At the RPBE level, a V_Cu-Mo_Cu pair in fcc copper (lowest-energy structure on the migration pathway) (remark: a rival form or path lies close; the same calculation in PBEsol missed its lab check) shows a relaxation volume of 0.9 Å³.
According to RPBE, an In_Ni center in MnP-type nickel monosilicide (#62) (remark: not checked against measurements) has a relaxation volume of 16.2 Å³, a slope of the formation energy with tensile biaxial strain in the (001) plane of -230 meV/% and a slope of the formation energy with tensile strain under uniaxial stress along [100] of -33 meV/%.
At the DD-r2SCAN level, an Al_Si center in β-silicon nitride (#176) (lowest-energy configuration for each charge state) (remark: not checked against measurements) shows a relaxation volume (charge -1, Fermi level at the valence band top) of 4.6 Å³, a relaxation volume (charge -1, Fermi level at the conduction band bottom) of 2.4 Å³, a slope of the formation energy with tensile biaxial strain in the (001) plane (charge -1, Fermi level at the valence band top) of -101 meV/%, a slope of the formation energy with tensile strain under uniaxial stress along [100] (charge -1, Fermi level at the valence band top, minimum over orientations) of -43 meV/% and a slope of the formation energy with tensile strain under uniaxial stress along [100] (charge -1, Fermi level at the valence band top, maximum over orientations) of -12 meV/%.
At the HSE06 level, a Rh_Si center in 3C-silicon carbide (lowest-energy configuration for each charge state) (remark: not checked against measurements) shows a relaxation volume (charge 0) of 4.9 Å³, a slope of the formation energy with tensile biaxial strain in the (001) plane (charge 0, minimum over orientations) of -126 meV/%, a slope of the formation energy with tensile biaxial strain in the (001) plane (charge 0, maximum over orientations) of -30 meV/%, a slope of the formation energy with tensile strain under uniaxial stress along [110] (charge 0, minimum over orientations) of -67 meV/% and a slope of the formation energy with tensile strain under uniaxial stress along [110] (charge 0, maximum over orientations) of -16 meV/%.
At the r2SCAN level, a V_Al-F_O pair in alpha-aluminum oxide (#167) (lowest-energy configuration for each charge state) (remark: not checked against measurements) shows a relaxation volume (charge 0) of 2.8 Å³.
At the PBEsol level, a V_Ni center in fcc nickel (lowest-energy structure on the migration pathway) (remark: the same calculation in RPBE missed its lab check) shows a relaxation volume of -3.7 Å³.
At the HSE06 level, Na on C's site in C (Fd-3m) (in its lowest form at each charge) (remark: the spin is unsure) shows a relaxation volume (charge -1, Fermi level at the valence band top) of 10.5 Å³, a relaxation volume (charge -1, Fermi level at the conduction band bottom) of 9.7 Å³, a slope of the formation energy with tensile biaxial strain in the (001) plane (charge -1, Fermi level at the valence band top, minimum over orientations) of -577 meV/%, a slope of the formation energy with tensile biaxial strain in the (001) plane (charge -1, Fermi level at the valence band top, maximum over orientations) of -529 meV/%, a slope of the formation energy with tensile strain under uniaxial stress along [110] (charge -1, Fermi level at the valence band top, minimum over orientations) of -289 meV/% and a slope of the formation energy with tensile strain under uniaxial stress along [110] (charge -1, Fermi level at the valence band top, maximum over orientations) of -262 meV/%.
According to r2SCAN, a Sc_Mg center in magnesium oxide (#225) (lowest-energy configuration for each charge state) (remark: not checked against measurements) has a relaxation volume (charge 0) of 6.4 Å³.
According to DD-r2SCAN, a V_Hf center in HZO (#7) (alloy with ordered site occupancies, energetically preferred defect structure taken separately for each charge) (remark: not checked against measurements) has a relaxation volume (charge -4, Fermi level at the valence band top) of 10.9 Å³, a relaxation volume (charge -4, Fermi level at the conduction band bottom) of 2.2 Å³, a slope of the formation energy with tensile biaxial strain in the (001) plane (charge -4, Fermi level at the valence band top) of -148 meV/% and a slope of the formation energy with tensile strain under uniaxial stress along [100] (charge -4, Fermi level at the valence band top) of 36 meV/%.
At the PBEsol level, interstitial Mn in monoclinic HfO2 (P21/c) (in the lowest form on its migration path) (remark: a rival form or path lies close; not checked against measurements) shows a relaxation volume (charge +3, Fermi level at the valence band top) of 7.1 Å³ and a relaxation volume (charge +3, Fermi level at the conduction band bottom) of 11.5 Å³.
According to DD-r2SCAN, Sr on Ga's site in wurtzite GaN (P63mc) (in its lowest form at each charge) (remark: not checked against measurements) has a relaxation volume (charge +1, Fermi level at the valence band top) of 16.3 Å³, a relaxation volume (charge +1, Fermi level at the conduction band bottom) of 22.3 Å³, a slope of the formation energy with tensile biaxial strain in the (001) plane (charge +1, Fermi level at the valence band top) of -369 meV/%, a slope of the formation energy with tensile strain under uniaxial stress along [100] (charge +1, Fermi level at the valence band top, minimum over orientations) of -125 meV/% and a slope of the formation energy with tensile strain under uniaxial stress along [100] (charge +1, Fermi level at the valence band top, maximum over orientations) of -124 meV/%.
At the r2SCAN level, a Ga_Si center in molybdenum disilicide (#139) shows a relaxation volume (225-site supercell) of 2.6 Å³, a distance from the defect atom to the nearest Si atom of 2.59 Å and a Bader charge of the Ga defect atom of 0.14 e.